Relaxed structures from a DFT study of interstitial Be at the perfect basal screw dislocation in GaN (P63mc)

They can include metastable forms and reference structures, such as a clean host or a free molecule. Learned potentials proposed many of the starting structures, and made any amorphous part.

The defect in the perfect supercell (BeGa288N288, charge +2), relaxed in r2SCAN:
577
Lattice="16.5425 -15.5511 0 16.5425 15.5511 0 0 0 12.7345" pbc="T T T"
N 18.367 -13.613 0.01
N 14.704 -10.982 0
N 20.211 -11.015 -0.001
Ga 12.861 -10.35 0.003
N 12.868 -8.407 0.003
N 18.378 -8.409 0
Ga 9.198 -7.781 0.001
Ga 14.705 -7.765 0.002
Ga 20.218 -7.774 0
N 9.198 -5.828 0
N 14.706 -5.817 0.001
N 20.217 -5.824 0
Ga 12.869 -5.179 0
Ga 18.38 -5.18 0
N 12.868 -3.228 0
N 18.38 -3.229 0
N 23.889 -3.239 0
Ga 9.198 -2.595 -0.001
Ga 14.706 -2.588 0
Ga 20.216 -2.593 0
Ga 25.718 -2.603 -0.001
N 3.656 -0.653 0.006
N 25.74 -0.65 0.004
N 9.187 -0.643 0
N 14.704 -0.635 -0.001
N 20.22 -0.64 0.001
Ga 7.352 -0.006 -0.001
Ga 12.866 0 -0.001
Ga 18.381 -0.001 0
Ga 23.893 -0.008 0.001
Ga 29.413 -0.028 0.025
N 7.345 1.945 0
N 23.902 1.944 0.002
N 29.435 1.918 0.013
N 18.382 1.954 -0.001
Ga 3.679 2.589 -0.001
Ga 20.221 2.585 0
Ga 25.735 2.586 0.004
N 20.222 4.541 -0.001
N 25.74 4.536 0.003
Ga 23.9 5.175 0.001
N 23.904 7.128 0
N 31.366 -0.728 0.095
Be 16.011 13.997 0.922
N 0.78 -0.728 1.536
N 15.674 12.454 1.503
N 15.609 -13.445 1.621
Ga 17.492 -12.908 1.593
N 11.955 -11.01 1.595
N 17.465 -10.983 1.594
Ga 21.132 -10.372 1.592
Ga 15.622 -10.345 1.598
N 10.115 -8.419 1.594
N 15.623 -8.404 1.595
N 21.131 -8.422 1.592
Ga 11.948 -7.765 1.594
Ga 17.462 -7.766 1.593
Ga 22.969 -7.783 1.591
N 6.445 -5.833 1.591
N 11.951 -5.818 1.592
N 17.462 -5.818 1.592
N 22.971 -5.83 1.591
Ga 10.115 -5.184 1.592
Ga 15.624 -5.177 1.593
Ga 21.134 -5.185 1.591
Ga 26.633 -5.198 1.592
N 4.603 -3.245 1.591
N 10.112 -3.232 1.591
N 15.624 -3.227 1.592
N 21.135 -3.233 1.592
N 26.64 -3.241 1.594
Ga 6.451 -2.602 1.591
Ga 11.951 -2.591 1.592
Ga 17.461 -2.589 1.592
Ga 22.969 -2.598 1.592
Ga 28.458 -2.601 1.606
N 28.502 -0.65 1.607
N 6.424 -0.649 1.591
N 11.946 -0.638 1.591
N 17.462 -0.636 1.591
N 22.979 -0.645 1.593
Ga 4.596 -0.006 1.589
Ga 10.109 -0.003 1.591
Ga 15.624 0.001 1.591
Ga 21.137 -0.004 1.592
Ga 26.643 -0.004 1.595
N 4.586 1.941 1.591
N 21.142 1.95 1.592
N 26.662 1.945 1.595
N 10.105 1.951 1.59
N 15.624 1.956 1.589
Ga 6.431 2.586 1.591
Ga 11.945 2.589 1.59
Ga 17.462 2.589 1.591
Ga 22.979 2.584 1.593
Ga 28.49 2.595 1.598
N 6.424 4.536 1.591
N 11.944 4.547 1.589
N 17.462 4.549 1.59
N 22.984 4.536 1.593
Ga 10.102 5.173 1.589
Ga 15.624 5.18 1.587
Ga 21.146 5.169 1.591
Ga 26.653 5.181 1.594
N 10.102 7.128 1.589
N 15.627 7.149 1.582
N 21.149 7.124 1.59
Ga 11.936 7.756 1.593
Ga 17.468 7.765 1.588
Ga 22.989 7.763 1.592
N 11.935 9.715 1.596
N 17.473 9.755 1.588
Ga 15.636 10.348 1.566
Ga 21.157 10.346 1.59
Ga 17.683 12.759 1.641
Ga 32.052 0.29 1.793
N 18.358 -13.634 3.169
N 14.698 -10.957 3.202
N 20.208 -11.021 3.183
Ga 18.383 -10.35 3.191
Ga 12.852 -10.343 3.192
N 12.864 -8.402 3.187
N 18.378 -8.408 3.187
N 23.888 -8.423 3.182
Ga 9.197 -7.779 3.186
Ga 14.704 -7.765 3.189
Ga 20.218 -7.773 3.184
N 9.198 -5.827 3.184
N 14.706 -5.817 3.185
N 20.217 -5.824 3.183
N 25.725 -5.831 3.182
Ga 7.364 -5.193 3.185
Ga 12.869 -5.179 3.186
Ga 18.38 -5.179 3.184
Ga 23.885 -5.192 3.183
N 7.358 -3.239 3.184
N 12.868 -3.228 3.184
N 18.38 -3.229 3.184
N 23.89 -3.238 3.184
N 29.423 -3.228 3.17
Ga 3.738 -2.609 3.205
Ga 9.198 -2.595 3.184
Ga 14.706 -2.588 3.184
Ga 20.216 -2.593 3.184
Ga 25.719 -2.6 3.187
N 3.644 -0.659 3.168
N 9.186 -0.643 3.182
N 14.704 -0.635 3.183
N 20.22 -0.64 3.184
N 25.737 -0.646 3.187
N 31.218 -0.608 3.238
Ga 1.817 -0.028 3.189
Ga 7.352 -0.006 3.182
Ga 12.866 0 3.182
Ga 18.381 -0.001 3.183
Ga 23.892 -0.006 3.185
Ga 29.36 0.017 3.221
N 7.345 1.945 3.182
N 23.901 1.946 3.185
N 12.865 1.955 3.181
N 18.382 1.954 3.182
N 29.407 1.962 3.197
Ga 3.672 2.581 3.182
Ga 9.187 2.586 3.182
Ga 14.704 2.59 3.181
Ga 20.221 2.586 3.184
Ga 25.734 2.588 3.188
N 9.183 4.539 3.182
N 14.704 4.548 3.177
N 20.222 4.542 3.184
N 25.741 4.538 3.187
Ga 7.346 5.176 3.182
Ga 12.865 5.179 3.181
Ga 18.384 5.176 3.182
Ga 23.9 5.175 3.185
N 12.871 7.14 3.179
N 18.386 7.141 3.179
N 23.903 7.128 3.185
Ga 20.238 7.749 3.184
Ga 9.181 7.764 3.182
Ga 14.706 7.775 3.173
N 20.242 9.706 3.185
N 14.716 9.759 3.154
Ga 18.414 10.299 3.216
Ga 12.86 10.359 3.176
Ga 14.692 12.98 3.197
Ga 14.668 -12.871 3.251
N 18.441 12.268 3.257
N 15.628 12.322 4.749
N 15.617 -13.59 4.788
Ga 17.46 -12.956 4.779
N 11.949 -11.004 4.783
N 17.46 -11.01 4.774
Ga 21.133 -10.373 4.775
Ga 15.629 -10.342 4.795
N 10.114 -8.417 4.778
N 15.626 -8.402 4.783
N 21.132 -8.423 4.774
Ga 11.948 -7.768 4.782
Ga 17.463 -7.764 4.78
Ga 22.969 -7.783 4.774
N 6.446 -5.834 4.777
N 11.952 -5.82 4.778
N 17.462 -5.817 4.776
N 22.97 -5.83 4.774
Ga 10.115 -5.185 4.777
Ga 15.624 -5.178 4.777
Ga 21.133 -5.186 4.776
Ga 26.644 -5.196 4.771
N 4.617 -3.246 4.79
N 10.112 -3.233 4.775
N 15.623 -3.227 4.776
N 21.135 -3.234 4.776
N 26.653 -3.239 4.771
Ga 6.455 -2.6 4.782
Ga 11.951 -2.591 4.776
Ga 17.461 -2.59 4.775
Ga 22.969 -2.598 4.776
Ga 28.48 -2.601 4.778
N 0.902 -0.651 4.772
N 6.421 -0.647 4.77
N 11.946 -0.638 4.774
N 17.462 -0.637 4.775
N 22.978 -0.644 4.777
N 28.479 -0.647 4.797
Ga 4.589 -0.008 4.773
Ga 10.109 -0.003 4.774
Ga 15.624 0 4.774
Ga 21.137 -0.004 4.776
Ga 26.635 -0.004 4.787
Ga 32.159 0.017 4.836
N 4.583 1.94 4.771
N 10.105 1.95 4.773
N 21.142 1.949 4.775
N 26.651 1.946 4.782
N 15.623 1.955 4.772
Ga 6.429 2.584 4.773
Ga 11.945 2.588 4.773
Ga 17.462 2.589 4.774
Ga 22.979 2.584 4.777
Ga 28.476 2.601 4.794
N 6.425 4.535 4.773
N 11.944 4.544 4.77
N 17.462 4.547 4.772
N 22.983 4.537 4.777
Ga 10.104 5.176 4.772
Ga 15.622 5.177 4.77
Ga 21.145 5.17 4.777
Ga 26.65 5.184 4.782
N 10.107 7.132 4.771
N 15.621 7.14 4.763
N 21.148 7.125 4.778
Ga 11.942 7.766 4.771
Ga 17.463 7.753 4.779
Ga 22.988 7.763 4.777
N 11.949 9.726 4.764
N 17.46 9.714 4.783
Ga 21.159 10.348 4.782
Ga 15.628 10.357 4.768
Ga 17.465 12.949 4.803
N 14.703 9.725 6.349
N 18.374 -13.608 6.365
Ga 14.699 -12.949 6.39
N 14.706 -11.005 6.376
N 20.214 -11.015 6.367
Ga 12.866 -10.361 6.376
Ga 18.381 -10.367 6.37
N 12.87 -8.413 6.371
N 18.377 -8.418 6.369
N 23.889 -8.423 6.364
Ga 9.197 -7.78 6.371
Ga 14.705 -7.766 6.374
Ga 20.216 -7.778 6.367
N 9.199 -5.828 6.369
N 14.707 -5.818 6.37
N 20.215 -5.827 6.366
N 25.729 -5.831 6.361
Ga 7.365 -5.193 6.369
Ga 12.87 -5.179 6.37
Ga 18.38 -5.181 6.369
Ga 23.888 -5.192 6.364
N 7.362 -3.239 6.371
N 12.868 -3.228 6.367
N 18.379 -3.23 6.367
N 23.893 -3.239 6.365
N 29.41 -3.239 6.36
Ga 3.688 -2.605 6.372
Ga 9.2 -2.596 6.369
Ga 14.706 -2.589 6.367
Ga 20.215 -2.594 6.367
Ga 25.725 -2.602 6.365
N 3.67 -0.652 6.363
N 9.186 -0.643 6.365
N 14.704 -0.636 6.366
N 20.221 -0.641 6.368
N 25.731 -0.649 6.376
N 31.239 -0.648 6.394
Ga 1.843 -0.004 6.37
Ga 7.35 -0.006 6.364
Ga 12.866 -0.001 6.366
Ga 18.381 -0.002 6.367
Ga 23.89 -0.007 6.372
Ga 29.398 0 6.386
N 7.344 1.945 6.364
N 23.898 1.945 6.37
N 29.41 1.949 6.377
N 12.864 1.953 6.364
N 18.382 1.952 6.365
Ga 3.675 2.588 6.367
Ga 9.186 2.585 6.364
Ga 14.703 2.587 6.364
Ga 20.222 2.583 6.368
Ga 25.73 2.588 6.375
N 9.184 4.538 6.363
N 14.703 4.544 6.361
N 20.223 4.538 6.368
N 25.738 4.538 6.373
Ga 7.347 5.176 6.365
Ga 12.863 5.175 6.363
Ga 18.386 5.17 6.366
Ga 23.899 5.176 6.37
N 12.864 7.133 6.36
N 18.386 7.127 6.365
N 23.903 7.128 6.369
Ga 9.183 7.765 6.363
Ga 14.701 7.763 6.359
Ga 20.227 7.759 6.367
N 20.224 9.717 6.366
Ga 18.391 10.349 6.372
Ga 12.861 10.354 6.36
N 18.386 12.307 6.373
Ga 14.698 12.949 6.359
Ga 28.479 -2.604 7.95
N 15.625 7.129 7.948
N 11.942 9.719 7.948
Ga 15.626 10.347 7.942
N 15.628 12.306 7.937
N 15.624 -13.608 7.972
Ga 17.462 -12.96 7.962
N 11.953 -11.012 7.967
N 17.46 -11.013 7.961
Ga 15.625 -10.362 7.967
Ga 21.135 -10.372 7.958
N 10.116 -8.42 7.962
N 15.624 -8.415 7.964
N 21.132 -8.422 7.958
Ga 11.951 -7.775 7.963
Ga 17.461 -7.773 7.961
Ga 22.97 -7.783 7.956
N 6.441 -5.832 7.959
N 11.953 -5.824 7.961
N 17.462 -5.823 7.96
N 22.971 -5.831 7.955
Ga 10.117 -5.187 7.96
Ga 15.625 -5.178 7.961
Ga 21.133 -5.188 7.957
Ga 26.642 -5.197 7.953
N 4.601 -3.243 7.958
N 10.115 -3.234 7.959
N 15.624 -3.228 7.96
N 21.134 -3.235 7.958
N 26.649 -3.241 7.956
Ga 6.443 -2.601 7.958
Ga 11.952 -2.591 7.959
Ga 17.461 -2.59 7.959
Ga 22.968 -2.599 7.956
N 0.916 -0.651 7.958
N 28.491 -0.65 7.974
N 6.43 -0.648 7.957
N 11.945 -0.638 7.958
N 17.462 -0.637 7.959
N 22.979 -0.646 7.964
Ga 4.599 -0.008 7.956
Ga 10.107 -0.004 7.957
Ga 15.623 -0.001 7.958
Ga 21.138 -0.006 7.961
Ga 26.647 -0.006 7.966
Ga 32.168 -0.003 7.978
N 4.588 1.942 7.958
N 10.103 1.949 7.956
N 21.142 1.947 7.96
N 26.656 1.944 7.965
N 15.623 1.954 7.957
Ga 6.43 2.585 7.957
Ga 11.944 2.585 7.955
Ga 17.462 2.585 7.957
Ga 22.978 2.584 7.963
Ga 28.487 2.591 7.969
N 6.427 4.536 7.957
N 11.942 4.54 7.953
N 17.463 4.54 7.956
N 22.982 4.536 7.962
Ga 10.103 5.173 7.955
Ga 15.624 5.171 7.953
Ga 21.144 5.172 7.959
Ga 26.655 5.18 7.964
N 10.104 7.128 7.954
N 21.145 7.127 7.957
Ga 11.939 7.761 7.95
Ga 17.465 7.757 7.954
Ga 22.985 7.764 7.96
N 17.462 9.716 7.955
Ga 21.151 10.352 7.957
Ga 17.467 12.947 7.957
N 23.887 -8.423 9.548
N 25.724 -5.834 9.542
Ga 7.364 -5.193 9.549
Ga 23.884 -5.193 9.546
N 7.36 -3.239 9.548
N 23.886 -3.239 9.547
N 29.406 -3.245 9.544
Ga 3.69 -2.605 9.545
Ga 9.199 -2.596 9.549
Ga 25.714 -2.602 9.54
N 3.675 -0.652 9.55
Ga 1.848 -0.008 9.54
Ga 7.352 -0.007 9.549
Ga 12.865 -0.001 9.55
N 7.345 1.945 9.55
N 12.864 1.954 9.549
Ga 3.676 2.588 9.55
Ga 9.186 2.584 9.548
Ga 14.703 2.587 9.548
N 9.184 4.537 9.547
N 14.703 4.544 9.547
Ga 7.346 5.175 9.549
Ga 12.861 5.17 9.545
Ga 18.385 5.169 9.547
N 12.862 7.126 9.541
N 18.387 7.126 9.544
Ga 9.181 7.762 9.545
Ga 14.698 7.751 9.535
Ga 20.228 7.758 9.548
N 14.697 9.71 9.528
N 20.227 9.716 9.548
Ga 12.857 10.345 9.537
Ga 18.395 10.344 9.537
N 18.387 12.302 9.545
Ga 14.695 12.945 9.504
N 18.375 -13.611 9.556
Ga 14.703 -12.958 9.557
N 14.708 -11.013 9.559
N 20.214 -11.015 9.551
Ga 12.868 -10.368 9.558
Ga 18.381 -10.366 9.551
N 12.87 -8.419 9.555
N 18.378 -8.418 9.552
Ga 9.198 -7.782 9.553
Ga 14.705 -7.768 9.553
Ga 20.216 -7.778 9.55
N 9.198 -5.829 9.552
N 14.707 -5.82 9.552
N 20.216 -5.827 9.55
Ga 12.87 -5.18 9.552
Ga 18.38 -5.181 9.55
N 12.868 -3.229 9.551
N 18.38 -3.23 9.551
Ga 14.706 -2.589 9.551
Ga 20.216 -2.594 9.55
N 31.249 -0.654 9.579
N 9.187 -0.643 9.55
N 14.704 -0.636 9.55
N 20.22 -0.642 9.552
N 25.742 -0.649 9.561
Ga 18.381 -0.002 9.551
Ga 23.895 -0.007 9.555
Ga 29.408 -0.005 9.558
N 23.902 1.945 9.555
N 29.414 1.942 9.56
N 18.382 1.952 9.551
Ga 20.221 2.583 9.551
Ga 25.736 2.585 9.557
N 20.223 4.537 9.55
N 25.741 4.535 9.556
Ga 23.901 5.174 9.553
N 23.903 7.127 9.551
Ga 17.463 -12.954 11.142
N 17.459 -11.011 11.146
Ga 21.135 -10.371 11.141
Ga 15.627 -10.349 11.141
N 10.117 -8.422 11.144
N 15.625 -8.408 11.145
N 21.132 -8.421 11.143
Ga 11.95 -7.771 11.143
Ga 17.463 -7.766 11.142
Ga 22.97 -7.783 11.14
N 6.445 -5.833 11.141
N 11.952 -5.822 11.143
N 17.462 -5.819 11.143
N 22.971 -5.83 11.14
Ga 10.116 -5.186 11.143
Ga 15.625 -5.178 11.143
Ga 21.133 -5.187 11.141
Ga 26.631 -5.203 11.133
N 4.611 -3.245 11.132
N 10.112 -3.233 11.142
N 15.624 -3.227 11.143
N 21.135 -3.234 11.142
N 26.627 -3.246 11.133
Ga 6.452 -2.601 11.137
Ga 11.951 -2.591 11.142
Ga 17.461 -2.59 11.143
Ga 22.969 -2.599 11.142
Ga 28.438 -2.61 11.104
N 0.92 -0.665 11.139
N 6.426 -0.648 11.144
N 11.945 -0.638 11.142
N 17.462 -0.637 11.143
N 22.979 -0.646 11.145
Ga 4.596 -0.007 11.139
Ga 10.109 -0.004 11.142
Ga 15.623 0 11.142
Ga 21.138 -0.005 11.143
Ga 32.187 0.001 11.139
N 4.586 1.942 11.144
N 10.104 1.95 11.141
N 21.142 1.948 11.143
N 15.623 1.956 11.141
Ga 6.431 2.585 11.142
Ga 11.944 2.587 11.141
Ga 17.462 2.588 11.142
Ga 22.979 2.583 11.145
N 6.426 4.536 11.141
N 11.943 4.543 11.14
N 17.462 4.546 11.141
N 22.983 4.536 11.144
Ga 10.101 5.171 11.139
Ga 15.622 5.175 11.138
Ga 21.145 5.17 11.141
Ga 26.656 5.178 11.146
N 10.099 7.126 11.138
N 15.622 7.139 11.136
N 21.147 7.125 11.138
Ga 11.934 7.75 11.128
Ga 17.468 7.747 11.132
Ga 22.987 7.763 11.141
N 11.932 9.707 11.123
N 17.469 9.709 11.13
Ga 15.634 10.312 11.101
Ga 21.157 10.349 11.134
N 15.629 12.282 11.089
Ga 17.478 12.931 11.118
N 15.622 -13.612 11.162
N 11.955 -11.02 11.153
N 28.518 -0.659 11.166
Ga 26.654 -0.008 11.152
N 26.663 1.94 11.151
Ga 28.493 2.582 11.15
Ga 14.551 12.758 12.568
Ga 14.69 -12.907 12.713
Ga 18.384 -10.351 12.73
N 23.888 -8.422 12.733
N 25.727 -5.832 12.731
Ga 7.364 -5.194 12.733
Ga 23.884 -5.193 12.733
N 29.315 -3.282 12.72
N 7.357 -3.239 12.733
Ga 3.725 -2.605 12.718
Ga 1.838 0 12.712
N 12.864 1.955 12.733
Ga 9.186 2.585 12.733
Ga 14.703 2.59 12.733
N 9.183 4.538 12.733
N 14.703 4.549 12.732
Ga 7.346 5.176 12.733
Ga 12.863 5.178 12.731
Ga 18.385 5.175 12.733
N 12.864 7.142 12.729
N 18.387 7.138 12.733
Ga 9.181 7.763 12.731
Ga 14.701 7.765 12.726
Ga 20.237 7.751 12.731
N 20.24 9.709 12.73
N 14.699 9.755 12.721
Ga 12.818 10.3 12.724
Ga 18.413 10.313 12.705
N 18.424 12.282 12.704
